Computed values

r²SCAN+rVV10 gives Ta$_2$W$_2$O$_{11}$ (C2/m, No. 12) (face: (1 0 0)) a surface energy of the lowest termination of (100) of 0.63 J/m². r²SCAN+rVV10 gives Bi$_3$Mn$_2$SbSeS$_7$ (Cm, No. 8) a net moment of 0.00 μB/atom. r²SCAN+U predicts that K$_2$LaSb$_3$O$_{10}$ (P23, No. 195) has a bulk modulus of 104 GPa. r²SCAN gives Ba$_4$CoNb$_3$O$_{12}$ (R-3m, No. 166) a bulk modulus of 145 GPa.